Calculated properties

Q: What does HSE06 give for silver replacing aluminum in corundum (aluminium oxide) (charge 0, spin 1, about C3 symmetry, nucleus: O with 4 Al at 1.85 to 1.97 Å, 4.73 Å from the atom with the most spin, mean of 3 alike)?
A: The isotropic ¹⁷O HFCC is -1.55 MHz, the anisotropic ¹⁷O hyperfine coupling constant b (A∥ = a + 2b) is -1.03 MHz, the quadrupolar coupling constant χ of oxygen-17 is 2.51 MHz, the η is 0.49, the integrated spin magnetization in the atom's Voronoi volume is 0.011 electrons and the local p-channel spin population (PAW-sphere projection) is 0.009 electrons.

Q: What does r²SCAN on HSE06 geometries give for yttrium replacing hafnium adjacent to carbon replacing oxygen in monoclinic hafnium dioxide (charge 0, spin 1/2, on the O site with 3 Hf at a mean 2.08 Å, about C1 symmetry, nucleus: O with 3 Hf at 2.06 to 2.09 Å, 2.76 Å from the atom with the most spin) (remark: in a test radical the isotropic part was over 25% off the all-electron value)?
A: The isotropic ¹⁷O HFCC is -14.4 MHz and the anisotropic ¹⁷O hyperfine coupling constant b (A∥ = a + 2b) is -4.89 MHz.